Simulation summary

Al$_{2}$Cu$_{4}$Sr$_{3}$ (space group C2/m, no. 12) by DFT-r2SCAN → small-sphere absorption in water over the 400–700 nm range 35 μm²/μm³, small-sphere absorption in water over the 700–1350 nm range 4.9 μm²/μm³